Calculated properties

Task: estimate the G0W0@ωB97X-D3(BJ)//ωB97X-D3(BJ) result for gaseous GeCl2(OiPr) (name: dichloro(isopropoxo)germanium) (remark: not checked against measurements).
Answer: binding energy of occupied level 13 counted down from the HOMO, degenerate levels counted once 13.5 eV, binding energy of occupied level 14 counted down from the HOMO, degenerate levels counted once 13.8 eV, binding energy of occupied level 15 counted down from the HOMO, degenerate levels counted once 14.2 eV, binding energy of occupied level 16 counted down from the HOMO, degenerate levels counted once 14.2 eV, binding energy of occupied level 17 counted down from the HOMO, degenerate levels counted once 15.2 eV and binding energy of occupied level 18 counted down from the HOMO, degenerate levels counted once 15.4 eV

Q: What does r2SCAN on r2SCAN+rVV10 geometries give for intact adsorbed TiF4 on α-cristobalite SiO₂(101) surface with 2.4 OSi(CH3)3 and 2.4 OH groups per nm² (adsorption density 0.61 nm⁻²) (remark: one of several forms of this termination)?
A: The vacuum-level shift upon adsorption (vs. the adsorbate-free surface) is 0.34 eV.

Task: estimate the ωB97M-V/C-PCM//B3LYP-D4 result for the attack of acetic acid on the Si-N bond of the silicon nitride model cluster Si(NH₂)₂(OH)-NHSiH₃ in aqueous solution, cleaving that bond (3 additional explicit H₂O, etchant at 1 mol L⁻¹, associative reaction path) (remark: this method missed its lab check; probably overstates the barrier, as another protonated group would leave first; ωB97M-V's Si-N barriers are far below those from measured etch rates).
Answer: log10 of the per-bond transition state theory rate in s⁻¹ at 25 °C in 1 M etchant 1.7

Q: What does PBEsol on HSE06 geometries give for the Hf-Zn pair (HfIn–ZnGa) in InGaZnO₄ (indium gallium zinc oxide) (P2/m) (Ga and Zn ordered in rows, charge +1, spin 1/2, on the In site with 6 O at a mean 2.19 Å, about Cs symmetry, nucleus: Hf with 7 O at 2.08 to 2.33 Å, part of the defect, 6.18 Å from the atom with the most spin) (remark: not a gapped ground state in this method; the isotropic part lacks core polarization)?
A: The ¹⁷⁷Hf Fermi contact hyperfine interaction is -0.79 MHz and the ¹⁷⁷Hf dipolar HFC A_dip (A∥ = A_iso + 2A_dip) is 0.08 MHz.

Q: What does DFT-HSE06 give for the Mg-vacancy pair (MgB–VN) in h-BN (P6₃/mmc) (at the measured lattice, charge -1, spin 1/2, about Cs symmetry, nucleus: N with 3 B at 1.43 to 1.46 Å, 1.46 Å from the atom with the most spin, mean of 2 alike)?
A: The ¹⁴N A-tensor eigenvalue of smallest magnitude is -1.37 MHz, the principal component of A(¹⁴N) with the second-largest magnitude is -2.54 MHz, the A(¹⁴N) principal value (largest in magnitude) is -2.82 MHz and the core-polarization correction to the ¹⁴N Fermi-contact hyperfine coupling is 0.06 MHz.

Task: estimate the LAK on r2SCAN geometries result for bulk AlN (P63mc) in which selenium occupies 6.25% of the nitrogen positions (impurity density 3.0×10²¹ cm⁻³) (without spin-orbit coupling, periodic arrangement of neutral dopant atoms, undoped bulk r2SCAN cell dimensions) (remark: not checked against measurements; the structure may be peculiar to so small a cell).
Answer: calculated bandgap from the top of the filled bands to the bottom of the empty bands in the doped cell, on the sampled k-mesh 1.403 eV

Q: What does DFT-r2SCAN give for an O atom (bonded to 3 In and 1 Zn; 2.76 Å from the defect) at an O vacancy holding one H (charge +1; as H on metal; the missing O was bonded to 3 In and 1 Zn; nearest metals Zn at 2.0 Å, In at 2.1 Å, In at 2.2 Å, In at 2.8 Å and In at 3.5 Å) in non-crystalline In-Zn oxide of metal composition In:Zn = 2:1 (remark: not checked against measurements; a learned potential made the glass; without the cell's charged background, about 0.2 eV higher per unit of positive charge; with the core hole its sign may differ)?
A: The O 1s binding energy shift in the initial-state approximation, relative to the O mean in the pristine film is 0.06 eV and the defect-induced initial-state shift in the O 1s binding energy of the same atom is 0.17 eV.

Q: What does HSE06 on r2SCAN geometries give for an O atom (bonded to 4 In; 2.77 Å from the defect) at interstitial H (charge -1; as H on metal; nearest metals In at 1.7 Å, In at 2.2 Å, In at 2.6 Å, In at 2.8 Å and In at 2.9 Å) in amorphous In2O3 (remark: such values missed their lab check; a learned potential made the glass; usually not the lowest form at this charge)?
A: The NQCC C_Q for ¹⁷O is -1.88 MHz.

Q: What does transition-state theory on HSE06-D3(BJ)//r2SCAN+rVV10 give for the etch step (*N)SiF3 + Cl(g) → *N• + SiClF3(g) (Cl• breaking the last Si-N back bond, from the Si side; once the site has reacted with 2 HF) on (0001) surface of β-Si₃N₄ covered with 6.0 F/nm² and 6.0 NH/nm² (1.50 nm² slab cell) (remark: this method missed its lab check on barriers; semilocal DFT tends to lower or remove radicals' barriers)?
A: The log10 of the rate constant (s⁻¹) from the adsorbed state at 25 °C is 0.3, the log10 of the rate constant (s⁻¹) from the adsorbed state at 250 °C is 5.5 and the log10 of the rate constant (s⁻¹) from the adsorbed state at 600 °C is 8.2.

Task: estimate the DFT-HSE06 result for interstitial O (Oᵢ) in ordered ZnSe₀.₂₅S₀.₇₅ (P4̄3m) (ordered alloy) (remark: a lower state may be missing; this method missed its lab check).
Answer: lowest stable charge state -2 e

Task: estimate the optB88-vdW on rev-vdW-DF2 geometries result for an ordered monolayer of the amine C10H6F17N (R-NH2 → RNH2*, R = 1H,1H,2H,2H-perfluorodecyl) on bare tetragonal SrTiO3(001), SrO-ended (remark: this kind of calculation missed its lab check).
Answer: most favourable monolayer density in terms of energy per molecule (of 1.65, 2.2 and 3.3) 1.65 molecules/nm²

Q: What does DFT-r2SCAN give for C on O's site in tetragonal BaTiO3 (P4mm) (on the 2c site with 2 Ti neighbours at a mean 1.99 Å) (remark: the perfect host is probably unstable at 0 K; the spin is unsure)?
A: The number of unpaired electrons in the +6 charge state is 0.0.

Q: What does DFT-r2SCAN give for an O atom (bonded to 2 Ga and 1 Zn at 1.84 to 2.00 Å) in non-crystalline Ga-Zn oxide of metal composition Ga:Zn = 1:1 (quenched, defect-free, sample ID 5) (remark: such values missed their lab check; a learned potential made the glass)?
A: The NQCC C_Q for ¹⁷O is 4.32 MHz and the ηQ is 0.41.

Task: estimate the DFT-HSE06 result for a V_O–2H complex near the Al₂O₃/4H-SiC(0001) interface (0.8 Å into the a-Al₂O₃ from interface 1, (0001) Si face of 4H-SiC in contact with Al₂O₃) (remark: one site in one model; this method missed its lab check).
Answer: Fermi level above the 4H-SiC VBM at which charge states +2 and 0 have equal formation energy 1.85 eV

Q: What does HSE06 (relaxed in HSE06) give for hydrogen interstitial defect in amorphous In-Sn-Zn oxide of metal composition In:Sn:Zn = 3:1:2 (145-atom model no. 3) (remark: a learned potential made the glass; not checked against measurements; the RPA puts such levels lower in energy)?
A: The charge transition level ε(+1/-1) below the CBM using the lowest-energy site of each charge state (-1 state restricted to the hydride) is -1.23 eV and the (+1/-1) charge transition level below the conduction band minimum, between the most stable site of each charge state is -0.73 eV.

Q: What does DFT-HSE06 give for interstitial Mo in wurtzite GaN (P63mc) (charge +3, spin 3/2, about Cs symmetry, nucleus: Ga with 4 N at 1.81 to 2.07 Å and 1 Mo at 2.44 Å, 2.44 Å from the atom with the most spin, mean of 2 alike)?
A: The e²qQ/h for ⁶⁹Ga is -65.0 MHz, the quadrupolar asymmetry parameter ηQ is 0.19, the Voronoi spin population of the atom is 0.028 electrons, the atomic s spin population ρs (PAW sphere) is -0.005 electrons and the d-projected spin magnetization within the atom's PAW sphere is 0.018 electrons.

Task: estimate the RPBE on r2SCAN geometries result for dissolved Pd in Ta2C (P-3m1) (rich limits set by the pure elements or spontaneous vacancies, ignoring other compounds) (remark: the same calculation in r2SCAN missed its lab check).
Answer: Q (V_Ta mechanism, equilibrium, Ta-rich, from the most stable site) 7.50 eV and Q (V_Ta mechanism, equilibrium, C-rich, from the most stable site) 6.51 eV

Task: estimate the r2SCAN+rVV10 result for a polar Pca2_1 Hf₀.₅Zr₀.₅O₂(001) slab between the Ti faces of two TiN(111) electrodes shorted together (8 cation planes thick, ordered alloy, rock-salt TiN strained to fit the film, abrupt single-domain model, polarization counted from cubic fluorite, with Y in place of all the outermost cations and 1/2 O removed for each outermost cation at its top interface, polarized away from the top interface, at the interface that the polarization points away from) (remark: not checked against measurements; the film became distorted at an interface; the film reconstructed here).
Answer: number of contacts per unit area between film O and electrode Ti atoms 15.1 per nm², minimum distance between O in the film and Ti in the electrode 2.06 Å, interatomic distance averaged over O(film)···Ti(electrode) contacts 2.14 Å, number of contacts per unit area between film Y and electrode Ti atoms 26.5 per nm², minimum distance between Y in the film and Ti in the electrode 3.05 Å and interatomic distance averaged over Y(film)···Ti(electrode) contacts 3.58 Å

Q: What does ωB97M-V/SMD//B3LYP-D4 with no outer waters give for the aqueous conversion of [WF2(OH)2(H2O)2] (distorted octahedral, triplet) to [WF2(OH)2(H2O)] (trigonal bipyramidal, triplet) (equation balanced using liquid H2O) (remark: not checked against measurements)?
A: The ΔG⦵ at 25 °C is 18.4 kJ/mol.

Q: What does DD-r2SCAN give for substitutional Pt on the Al site (PtAl) in AlN (aluminum nitride) (total spin moment of 3 μB in the 0 charge state and 2 μB in the -1 charge state)?
A: The (0/-1) defect level above the top of the valence band is 3.33 eV and the (0/-1) defect level below the bottom of the conduction band is 3.32 eV.

Task: estimate the PBEsol ΔSCF on r2SCAN+rVV10 geometries result for a Zr atom (in C6H18N3Zr; bonded to 3 N, and to 3 O of the surface) of the adsorbed product of the step O-H* + Zr(NMe2)4 → O-Zr(NMe2)3* + HNMe2 on La₂O₃(0001) (hexagonal, hydroxylated, 10.0 OH/nm²) (adsorption density 0.83 nm⁻²) (remark: its lab check passed, but had no case like this; one of several forms of this termination; the surface is metastable, as it has a lower form; its calibration, in a metal, may not carry over; the product may have lower forms; a little less sure, as it converged slowly; less sure for a transition metal in a compound).
Answer: BE(Zr 3d5/2) relative to E_vac of the surface prior to adsorption (single-line experimental calibration) 183.60 eV

Task: estimate the binary-encounter-Bethe (BEB) theory on G0W0 levels//ωB97X-D3(BJ) result for gaseous ZnMe2(NCMe) (name: (acetonitrile)dimethylzinc) (remark: this method missed its lab check).
Answer: σ_max (total electron-impact ionization) 16.5 Å²

Q: What does spin-polarized r2SCAN+rVV10 on geometries relaxed without spin give for a short-circuited W(110)/wurtzite Al₀.₇₅Y₀.₂₅N(0001)/W(110) capacitor (thickness 8 cation planes, ordered alloy, minority cation in zigzag chains, electrode bcc W strained to match the film, single polar domain) (remark: the same calculation in r2SCAN+rVV10 missed its lab check; the electrode is strained by up to 5.4%; an interface reacted; includes any change in the interface's bonding)?
A: The Φn(P away from electrode) − Φn(P toward electrode) is -0.85 eV.

Task: estimate the HSE06 on r2SCAN geometries result for interstitial F at the Si core of the basal 90° Shockley partial in SiC (P6₃mc) (4H polytype, Burgers vector 1/3⟨1-100⟩, line along ⟨11-20⟩, glide plane (0001), core structure: glide set, with the double-period reconstruction, one defect per 12.3 Å of line) (remark: not checked against measurements).
Answer: thermodynamically stable defect charge state at the core, midgap Fermi level 1 e, thermodynamically stable defect charge state in bulk, midgap Fermi level -1 e, ε(+1/-1) − E_VBM,bulk at the core 2.07 eV and charge transition level ε(+1/-1) in the bulk, relative to the VBM 0.96 eV